Calculated properties

When TaTiMn (No. 74) is calculated with WC, the computed band gap is 0.0 eV.

We ran r²SCAN on Ir7Sn (No. 225) and found that its electron-phonon coupling constant λ is 0.437 and its electrons' mean free path at 300 K is 6.340 nm.

We ran SevenNet-l3i5 (machine-learned potential) on ordered Hf0.5Ti0.5SnS2Se2 (No. 1) (remark: doubtful: it includes the strain energy of another functional's geometry) and found that its energy of mixing from TiSnS2Se2 and HfSnS2Se2 in the Cm structure is 3.128 meV/atom.

We ran r²SCAN on SnZnS2 (No. 186) (remark: doubtful: it includes the strain energy of another functional's geometry) and found that its formation energy is -0.6 eV per atom.

When GaPSiS (No. 156) is calculated with r2SCAN+rVV10, the hole mass (harmonic mean over directions) is 0.440 m_e.

When HfSn5Se12 (No. 5) is calculated with LDA, the electron effective mass is 0.54 electron masses.

We ran optB88-vdW on ordered Au2Te0.5Se0.5 (No. 99) and found that its formation energy is 0.2 eV per atom.

We ran r2SCAN+D3(BJ)-ATM on Al4PSb3 (P-4m2) and found that its formation energy is -0.3 eV per atom.

We ran PET-OMAD-S+D3(BJ) (machine-learned potential) on Sc4Te3SeS3 (No. 5) and found that its lowest optical phonon at the zone centre (negative if imaginary) is -32.48 cm⁻¹.

When KAlO3 (No. 99) is calculated with r²SCAN, the resistivity times mean free path, ρλ (along c) is 186.3 10⁻¹⁶ Ω m².

When Sc5AgSe8 (No. 216) is calculated with PET-MAD-S 1.6 (machine-learned potential), the formation energy is -1.7 eV per atom.

When ZrSiC2 (No. 8) is calculated with PET-OMAD-S (machine-learned potential), the lowest optical phonon at the zone centre (negative if imaginary) is 109.8 cm⁻¹.

We ran LAK on CsScCdBr6 (No. 149) (remark: doubtful: it includes the strain energy of another functional's geometry) and found that its formation energy is -1.9 eV per atom.

We ran r²SCAN on ordered SrCuGe0.5Si0.5 (No. 99) and found that its formation energy is -0.4 eV per atom.

We ran HISS on BaPb2I6 (No. 166) and found that its computed smallest direct gap is 3.264 eV.

We ran MACE-MPA-0 (machine-learned potential) on Li6As2O6SeS (No. 146) (remark: doubtful: it relaxed to a cell whose proportions differ from the given one's by over 8%) and found that its volume is 17 Å³ per atom.